Calculated properties

r²SCAN ΔSCF gives an In atom (neighbours O at 2.13, 2.17, 2.17, 2.21 and 2.35 Å; nearest metal Zn at 3.06 Å; 2.86 Å from the defect) at interstitial H (charge +1; as a hydroxyl; nearest metals In at 2.6 Å, In at 2.6 Å, In at 2.7 Å, Ga at 2.8 Å and Ga at 2.8 Å) in a-InGaZnO₄ (low density, 5.53 g/cc) (remark: not checked against measurements; a learned potential made the glass; includes a lasting rearrangement of the glass; without the cell's charged background, about 0.2 eV higher per unit of positive charge) a XPS chemical shift ΔE_b of the In 3d level relative to its mean in the defect-free film of 0.68 eV.
r²SCAN ΔSCF gives an In atom (with a share of the trapped electrons; neighbours O at 2.22, 2.24, 2.26, 2.27, 2.30 and 2.58 Å; nearest metal In at 2.89 Å; 4.71 Å from the defect) at interstitial H (charge -1; as a hydroxyl; nearest metals Zn at 2.3 Å, In at 2.5 Å, Ga at 2.6 Å, In at 2.8 Å and In at 3.4 Å) in amorphous oxide with a metal composition of In:Ga:Zn = 3:2:1 (remark: not checked against measurements; a learned potential made the glass; it may ionize in a larger cell; metals trap two of the electrons, and in HSE06 such forms are almost never as stable as charge +1; without the cell's charged background, about 0.2 eV higher per unit of positive charge) a XPS chemical shift ΔE_b of the In 3d level relative to its mean in the defect-free film of -0.17 eV.
LAK ΔSCF on r²SCAN geometries gives an In atom (with a share of the trapped electrons; neighbours O at 2.12, 2.34, 2.34, 2.40 and 2.43 Å; nearest metal In at 2.93 Å; 4.24 Å from the defect) at interstitial H (charge -1; as a hydroxyl; nearest metals Ga at 2.5 Å, In at 2.6 Å, Ga at 2.8 Å, In at 3.2 Å and In at 3.3 Å) in amorphous In-Ga mixed oxide with a molar In-to-Ga ratio of 1:1 (remark: not checked against measurements; a learned potential made the glass; metals trap two of the electrons, and in HSE06 such forms are almost never as stable as charge +1; without the cell's charged background, about 0.2 eV higher per unit of positive charge) a XPS chemical shift ΔE_b of the In 3d level relative to its mean in the defect-free film of -0.32 eV.
HSE06 ΔSCF on r²SCAN geometries gives an In atom (with a share of the trapped electrons; neighbours O at 2.06, 2.08 and 2.18 Å; nearest metal In at 2.81 Å; 1.26 Å from the defect) at an O vacancy (charge 0; the missing O was bonded to 2 In and 2 Zn; nearest metals In at 1.3 Å, In at 1.8 Å, Zn at 2.3 Å, Zn at 2.7 Å and Ga at 3.5 Å) in amorphous oxide with a metal composition of In:Ga:Zn = 2:1:1 (remark: not checked against measurements; a learned potential made the glass; includes a lasting rearrangement of the glass) a XPS chemical shift ΔE_b of the In 3d level relative to its mean in the defect-free film of -0.23 eV.
r²SCAN ΔSCF gives an In atom (with a share of the trapped electrons; neighbours O at 2.12, 2.16, 2.17, 2.20 and 2.47 Å; nearest metal Ga at 2.77 Å; 3.69 Å from the defect) at an O vacancy holding one H (charge -1; as H on metal; the missing O was bonded to 3 In and 1 Ga; nearest metals In at 2.1 Å, Ga at 2.2 Å, In at 2.5 Å, In at 2.7 Å and In at 3.7 Å) in amorphous In-Ga mixed oxide with a molar In-to-Ga ratio of 3:1 (remark: not checked against measurements; a learned potential made the glass; it may ionize in a larger cell; metals trap two of the electrons, and in HSE06 such forms are almost never as stable as charge +1; without the cell's charged background, about 0.2 eV higher per unit of positive charge) a XPS chemical shift ΔE_b of the In 3d level relative to its mean in the defect-free film of -0.61 eV.
r²SCAN ΔSCF gives an In atom (with a share of the trapped electrons; neighbours O at 2.11, 2.13, 2.21 and 2.25 Å; nearest metal Zn at 2.74 Å; 2.8 Å from the defect) at interstitial H (charge -1; as a hydroxyl; nearest metals Zn at 2.3 Å, Ga at 2.5 Å, Zn at 2.6 Å, In at 2.8 Å and Zn at 2.9 Å) in amorphous oxide with a metal composition of In:Ga:Zn = 4:2:3 (remark: not checked against measurements; a learned potential made the glass; it may ionize in a larger cell; metals trap two of the electrons, and in HSE06 such forms are almost never as stable as charge +1; includes a lasting rearrangement of the glass; without the cell's charged background, about 0.2 eV higher per unit of positive charge) a XPS chemical shift ΔE_b of the In 3d level relative to its mean in the defect-free film of -0.98 eV.
LAK ΔSCF on r²SCAN geometries gives an In atom (with a share of the trapped electrons; neighbours O at 2.05, 2.10, 2.16 and 2.28 Å; nearest metal In at 2.77 Å; 5.5 Å from the defect) at interstitial H (charge -1; as a hydroxyl; nearest metals In at 2.5 Å, In at 2.6 Å, In at 2.8 Å, In at 2.8 Å and Zn at 3.4 Å) in amorphous oxide with a metal composition of In:Ga:Zn = 10:1:1 (remark: not checked against measurements; a learned potential made the glass; it may ionize in a larger cell; metals trap two of the electrons, and in HSE06 such forms are almost never as stable as charge +1; without the cell's charged background, about 0.2 eV higher per unit of positive charge) a XPS chemical shift ΔE_b of the In 3d level relative to its mean in the defect-free film of -1.01 eV.
HSE06 ΔSCF on r²SCAN geometries predicts that a random atom in amorphous In-Zn mixed oxide with a molar In-to-Zn ratio of 1:2 (without defects) (remark: not checked against measurements; a learned potential made the glass) has an average In 3d binding energy shift of 4 sites with respect to the In average in the defect-free film of 0.01 eV, a ΔBE(In 3d) relative to the In mean in the defect-free film (min of 4 sites) of -0.22 eV, a maximum ΔE_B(In 3d) over 4 sites, referenced to the mean for In in the defect-free film of 0.23 eV, a site-to-site variation (1σ) in the In 3d core-level shift across 4 sites of 0.20 eV, an average O 1s binding energy shift of 16 sites with respect to the O average in the defect-free film of 0.04 eV and a ΔBE(O 1s) relative to the O mean in the defect-free film (min of 16 sites) of -0.43 eV.
r²SCAN ΔSCF gives an In atom (with a share of the trapped electrons; neighbours O at 2.16, 2.16 and 2.18 Å; nearest metal Zn at 2.70 Å; 1.69 Å from the defect) at an O vacancy (charge 0; the missing O was bonded to 2 In and 2 Zn; nearest metals In at 1.7 Å, Zn at 2.2 Å, In at 2.4 Å, Zn at 2.6 Å and Zn at 3.3 Å) in amorphous In-Zn mixed oxide with a molar In-to-Zn ratio of 2:1 (remark: not checked against measurements; a learned potential made the glass) a XPS chemical shift ΔE_b of the In 3d level relative to its mean in the defect-free film of -0.11 eV.
r²SCAN ΔSCF on HSE06 geometries gives an In atom (bonded to 1 O at 2.25 Å and 3 As at 2.59 to 2.65 Å; bonded to the added O; 5.5 Å into the In0.5Ga0.5As from the interface) at O on As's site with added H (charge 0; 4.4 Å into the In0.5Ga0.5As from the interface) in a stack of Al₂O₃-covered, arsenic-terminated In₀.₅Ga₀.₅As(001) (remark: atoms' shifts narrowly missed their lab check; one small model of the interface; the alloy is an ordered stand-in) a change in the same atom's In 3d binding energy on introducing the defect of 0.31 eV.
HSE06 ΔSCF on r²SCAN geometries predicts that an In atom (neighbours O at 2.06, 2.12, 2.15, 2.17 and 2.23 Å; nearest metal In at 3.16 Å; 3.5 Å from the defect) at interstitial H (charge +1; as a hydroxyl; nearest metals In at 2.6 Å, In at 2.6 Å, In at 2.7 Å, In at 3.2 Å and In at 3.5 Å) in amorphous In-Ga-Zn oxide (In:Ga:Zn = 4:1:1) (remark: not checked against measurements; a learned potential made the glass; the structure isn't a minimum in HSE06; without the cell's charged background, about 0.2 eV higher per unit of positive charge) has a XPS chemical shift ΔE_b of the In 3d level relative to its mean in the defect-free film of 0.10 eV.
HSE06 ΔSCF on r²SCAN geometries gives a vacancy of In next to a vacancy of P in zinc-blende InP [F-43m] (charge 0, atom: In with 3 P at 2.49 to 2.52 Å, 3.1 Å from the defect) (remark: such values missed their lab check, which had only other elements; one k-point can split like atoms by about 0.3 eV) an In 3d core-level shift relative to the perfect crystal of 0.77 eV.
PBEsol ΔSCF on HSE06 geometries gives an In atom (bonded to 5 O at 2.06 to 2.16 Å; 2.6 Å from the defect's centre; 3.2 Å into the amorphous In3GaZn2O8 from the interface) at N on O's site with added H (charge +2; 1.6 Å into the amorphous In3GaZn2O8 from the interface) in a stack of amorphous In₃GaZn₂O₈ capped with amorphous HfO₂ (remark: atoms' shifts narrowly missed their lab check; one small model of the interface; includes a wider rearrangement of the stack; a lower structure may be missing) a change in the same atom's In 3d binding energy on introducing the defect of 0.47 eV, a contribution of initial-state effects to the indium 3d XPS shift compared with the same atom without the defect of 0.47 eV and a final-state term of ΔE_B(In 3d) relative to the same atom in the defect-free model of 0.00 eV.
r²SCAN ΔSCF gives the nearest metal to an H on metal at an O vacancy holding two H (charge +2) in amorphous In₂O₃ (remark: not checked against measurements; a learned potential made the glass; without the cell's charged background, about 0.2 eV higher per unit of positive charge) an In 3d BE shift vs. the defect-free film's In mean (average of 4 In sites) of 0.29 eV, a lower end of the range of In 3d binding-energy shifts ΔE_b at 4 In sites (zero at the In mean of the film without defects) of 0.06 eV and a highest indium 3d binding-energy shift among the 4 sites occupied by indium, with that element's mean in the defect-free film taken as zero of 0.45 eV.
r²SCAN ΔSCF predicts that an In atom (with a share of the trapped electrons; neighbours O at 2.16, 2.23 and 2.25 Å; nearest metal Zn at 2.83 Å; 2.78 Å from the defect) at interstitial H (charge -1; as a hydroxyl; nearest metals Zn at 2.4 Å, Ga at 2.5 Å, Zn at 2.6 Å, In at 2.8 Å and In at 3.0 Å) in amorphous oxide with a metal composition of In:Ga:Zn = 5:1:6 (remark: not checked against measurements; a learned potential made the glass; it may ionize in a larger cell; metals trap two of the electrons, and in HSE06 such forms are almost never as stable as charge +1; without the cell's charged background, about 0.2 eV higher per unit of positive charge) has a XPS chemical shift ΔE_b of the In 3d level relative to its mean in the defect-free film of -0.43 eV.
PBEsol ΔSCF on HSE06 geometries gives an In atom (bonded to 6 O at 2.01 to 2.45 Å; 0.7 Å into the amorphous SiO2 from the interface) in a stack of amorphous InGaZnO₄ capped with amorphous SiO₂ (remark: atoms' shifts narrowly missed their lab check; one small model of the interface; includes this model's interface dipole) an In 3d core-electron binding energy shift (ΔCEBE), with the a-InGaZnO₄ interior average set to zero of 0.94 eV, an initial-state (IS) term of the In 3d core-level shift (CLS) with the mean line inside the amorphous InGaZnO₄ taken as zero of 0.71 eV and a total minus initial-state In 3d core-level shift (both relative to the mean line inside the amorphous InGaZnO₄) of 0.23 eV.